With one-shot HSE06 on r²SCAN+rVV10 orbitals and geometries, we obtain for a free-standing (001) slab of monoclinic (P21/c) ZrO2 with 6 cation layers (2×1 cell, bare, 1 Ba and 1 V_O per 54 Å² cell with Ba substituted for Zr, dopants in the middle layers) (remark: not checked against measurements; the doped film is only metastable) a solution energy per Ba, taking up rock-salt BaO and giving off monoclinic ZrO2 of 1.500 eV per Ba.
With ωB97M-V/SMD//B3LYP-D4, we obtain for the first intermediate in the cleavage of the Si–Ge bond of the SiGe cluster model Si(GeH3)(OH)2-GeH3 by HF2⁻ in water (1 further explicit water, etchant at 1 mol/L, associative path; at this point: adduct) a WBI of the Si–Ge bond to the leaving group of 0.89, a central Si atomic charge (IAO) of 1.22 e, a q_IAO(leaving Ge) of 0.13 e and a Wiberg bond index of the newly formed Si–F bond of 0.43.
Calculations on polar orthorhombic (Pca21) HfO2 with Sn on 6.25% of the cation sites (clamped to the polar phase's (001) plane at +2% biaxial strain, in its own lowest orientation, one quasi-random Hf30Sn2O64 cell) with DFT (PBEsol) (remark: not checked against measurements) yield an energy referenced to the polar Pca21 film of -12.7 meV per formula unit.
With DFT (r2SCAN), we obtain for a Ga atom (bonded to 4 O at 1.82 to 1.86 Å) (the 3rd highest in coupling of 3 such) in amorphous phase of In-Ga-Zn-O with 1:1:2 cation stoichiometry (undefected host, quenched structure no. 7) (remark: such values missed their lab check; a learned potential made the glass) a ⁷¹Ga QCC (C_Q) of -14.7 MHz and a quadrupole asymmetry parameter η of 0.33.
Calculations on a vacant Nb site on the (11-20) surface of C40-phase NbSi2 with mixed Nb/Si termination (most stable bulk-truncated termination) with DFT (r2SCAN) (remark: not checked against measurements; a lower path may exist; may not be converged with the cell's size; this ideal face wouldn't be stable in equilibrium) yield a Vineyard hopping prefactor ν, [001] direction of 83 THz and an imaginary frequency at the top of the migration barrier along [001], given as a positive number of 2.1 THz.
Calculations on Li diffusion via vacancies in Hf in P63/mmc (on the Hf sublattice, in a pair with one Hf vacancy) with PBEsol on r²SCAN geometries (remark: the same calculation in r2SCAN missed its lab check on differences between solutes) yield an intrinsic diffusion activation energy (equilibrium vacancies) of 3.17 eV and a Q at fixed vacancy concentration of 0.82 eV.
Calculations on the Mg interstitial (Mg_i) in Al3As4In in P-43m (ordered phase of the alloy) with DD-RSH-CAM yield a d_min(Mg–As), q = +2 of 2.56 angstrom.
With DFT (r2SCAN), we obtain for an Ag-on-Mg substitution (Ag_Mg) in normal spinel Al2MgO4 a d_min(Ag–O), q = +2 of 2.03 angstrom, a magnitude of the Ag displacement from its lattice site for defect charge +2 of 0.01 angstrom, a d_min(Ag–O), q = -1 of 2.13 angstrom and a magnitude of the Ag displacement from its lattice site for defect charge -1 of 0.00 angstrom.